{"compound": "rhombohedral CrSn24Ge7Te32", "space_group": "R3m", "method": "HSE06", "bandgap calculated with the HSE06 hybrid functional [eV]": 0.00}